SevenNet-l3i5 (machine-learned potential) gives Li4MoFe3P4 in Amm2, orthorhombic a formation enthalpy of -0.63 eV per atom. EAM (force field) predicts that PdFe3 in Fm-3m, cubic (remark: without LO-TO splitting) has a highest-frequency Γ mode without LO–TO splitting of 252 cm-1.